First-principles data

We ran r²SCAN+rVV10 on the (150) surface of AgPtAsS2 (Cmc21) and found that its surface formation energy is 0.88 J/m2.

When the (110) surface of SrNdGaO4 (I4mm) is calculated with r²SCAN+rVV10, the surface formation energy is 1.42 J/m2.

We ran r²SCAN+rVV10 on the SnRhS (11-1) surface (P2_1/c) (remark: may be polar) and found that its surface formation energy is 1.38 J/m2.

When the (101) surface of Sr2CaWO6 (Pmmn) is calculated with r²SCAN (remark: perhaps lowered by a distortion), the surface formation energy is 0.88 J/m2.

When the Ga3ZnGd (110) surface (Pm-3m) is calculated with r²SCAN+rVV10, the surface formation energy is 0.93 J/m2.

We ran r²SCAN+rVV10 on the FeEr2Ge4 (001) surface (Amm2) and found that its surface formation energy is 1.40 J/m2.

We ran r²SCAN on the anilite Cu7S4 (101) surface and found that its surface formation energy is 0.30 J/m2.

We ran GGA-PBEsol on the (211) surface of Pd (Fm-3m) and found that its surface formation energy is 1.94 J/m2. In the lab, Pd (fcc, Fm-3m) shows a mean surface energy of 2.1 J/m².